Computed values

RhGeTe3 [R-3, no. 148], Br(Te) center
functional: r2SCAN+rVV10 with HSE06 band edges
0–0 transition energy for electron capture starting from charge state 0: 0.36 eV
reorganisation energy λ for electron capture by a centre of charge 0: 0.15 eV
mean phonon energy Eph for capture of an electron by the 0 charge state: 13 meV
S (Huang–Rhys, lower bound) for e⁻ capture at q = 0: 11.6
configuration-coordinate crossing-point barrier for electron capture by the 0 charge state: 0.07 eV
emission maximum assuming radiative electron capture by a center of charge 0: 0.21 eV